Computed values

With r²SCAN, we obtain for the fluorine-titanium pair (F(O)–Ti(Hf)) in hafnon (HfSiO4) (charge +1, Cs symmetry, atom: the defect's F, with 1 Si and 1 Hf as neighbours) a valence angle ∠(Si–F–Hf) of 163 deg.